DFT results

Formula  Symmetry  Case  Functional  Remark  Result
Rh2NiGe (110) surface  No. 225  4.2 Å thick layer  r2SCAN meta-GGA  doubtful  spin polarisation in the vicinity of the Fermi level -50.26 %
ordered W0.75Mo0.25Mn2  No. 156  -  BEEF-vdW  -  near-Fermi-level density of states (DOS, window half-width ≈ 0.4 eV) 1.297 states/eV per atom
WAl3  No. 12  Zr atom occupying a W lattice site (11-fold site), dopant: Zr, 12.5%  r2SCAN meta-GGA  -  lattice parameter a 16.41 angstrom; b lattice parameter 3.661 angstrom; unit-cell parameter c 8.322 angstrom; average of the 11 shortest interatomic distances from the doping site 2.833 angstrom; atomic volume change ΔΩ/Ω0 1.923 %
ZrSnSe4  No. 2  -  r2SCAN+D3(BJ)  -  near-Fermi-level density of states (DOS, window half-width ≈ 0.4 eV) 0.239 states/eV per atom; Voigt–Reuss–Hill shear modulus 16.07 GPa; E_VRH 41.18 GPa; Poisson's ratio from the Hill-averaged bulk and shear moduli 0.281
CsO2Cl (100) surface  No. 63  12.9 Å thick layer  DFT (PBEsol)  -  electron affinity (EA) 2.29 eV
TiAgIn  No. 12  -  PET-OMat-S (machine-learned potential)  -  bulk modulus K 86 GPa
SrRhBi  No. 11  -  WC  -  near-Fermi-level density of states (DOS, window half-width ≈ 0.2 eV) 0.518 states/eV per atom
Cs2TcBr4I2 (100) surface  No. 139  7.8 Å thick layer  MS-PBEl  -  near-Fermi-level density of states (DOS, window half-width ≈ 0.2 eV) 1.604 states/eV per atom
Ta2O5  No. 65  Sn atom occupying a Ta lattice site, 1 out of 8  r2SCAN meta-GGA  -  lattice parameter a 3.861 angstrom; b lattice parameter 13.11 angstrom; unit-cell parameter c 3.875 angstrom; average of the 6 shortest interatomic distances from the doping site 2.049 angstrom; atomic volume change ΔΩ/Ω0 1.087 %
ordered RbMg0.5Cd0.5F3  No. 225  -  r2SCAN+D3(BJ)-ATM  -  E_f -3.17 eV atom⁻¹
Ca2LaCu  No. 99  -  PET-MAD-S 1.6 (machine-learned potential)  -  C44 16.14 GPa; Poisson's ratio from the Hill-averaged bulk and shear moduli 0.270; polycrystalline P-wave velocity 3.572 km/s; transverse acoustic velocity vT in polycrystalline form 2.005 km/s; Debye temperature from elastic constants 209.7 K
Li3CeSb2  No. 164  -  PBEsol+SOC  -  net magnetization 0.15 μ_B/atom